DFT results

r2SCAN50 gives Ca3NP in P63/mmc a theoretical band gap of 3.62 eV.